compound	symmetry	system	method	remark	distance from the H atom to its nearest neighbour, Ti (charge 0) [Å]	displacement of the H atom from the lattice site (charge 0) [Å]
tetragonal BaTiO3	P4mm	H on O's site, on the 1b site with 2 Ti neighbours at a mean 2.05 Å	DFT-r2SCAN	the perfect host is probably unstable at 0 K	2.05	0.02